compound & case & functional & remark & ¹¹⁵In quadrupole coupling C_Q (eQV_zz/h) [MHz] & η$_{Q}$ \\
\hline
amorphous oxide of In and Ga in the atomic ratio 1:2 & In atom (bonded to 6 O at 2.09 to 2.32 Å), defect-free, quenched sample 7 & r2SCAN & such values missed their lab check, which had only other elements; a learned potential made the glass & 258 & 0.47 \\